DFT results

La3N2S (space group P-3m1), (11-20) surface, 9.5 Å film | SevenNet-0 (machine-learned potential) | surface energy σ: 0.72 J/m^2